DFT results

compound  space group  theory  strain at the best match to Ge(001) that keeps its symmetry [%]  smallest cell that fits Ge(001) within 2% [Å²]  strain at the best simple match to Ge(001) that keeps its symmetry [%]  strain at the best simple match to Ge(001) [%]
Be2HfF8  P-4n2  DFT-r2SCAN  12.9  193  12.9  12.9